Computed values

When MoRb2F6 (P-3m1, no. 164) is calculated with LDA, the energy of formation is -2.89 eV per atom.
We ran LDA on AlNi4Nb (F-43m, no. 216) and found that its energy of formation is -0.34 eV per atom.
When ZnIrSr2 (P2_1/m, no. 11) is calculated with PET-OMat-S (machine-learned potential), the energy of formation is -0.30 eV per atom.
When Ca3Zn (Cmcm) is calculated with PBEsol, the energy of formation is -0.11 eV per atom.
We ran r²SCAN on MgLaPd4In2 (R-3m) and found that its energy of formation is -0.74 eV per atom.
When Ga2Cu3Sb (P4/mmm, no. 123) is calculated with HSE06 (remark: doubtful: it includes the strain energy of another functional's geometry), the energy of formation is 0.10 eV per atom.
When ordered Mg0.25Cd0.5Hg0.25Se (P3m1, no. 156) is calculated with PBEsol+D3, the energy of formation is -0.62 eV per atom.
We ran optPBE-vdW on HgAgCr4Se8 (F-43m, no. 216) and found that its energy of formation is -0.43 eV per atom.
We ran r²SCAN on Cu2PdSi (P4/mmm, no. 123) and found that its energy of formation is -0.19 eV per atom.
We ran MACE-MPA-0 (machine-learned potential) on Co5PdGe3 (Amm2) and found that its energy of formation is -0.12 eV per atom.
We ran r²SCAN on YCrPd6 (P4/mmm) (remark: not the ground state) and found that its energy of formation is -0.49 eV per atom.
When Ag2SiSe2S (Cmc21) is calculated with MACE-MPA-0 (machine-learned potential), the energy of formation is -0.29 eV per atom.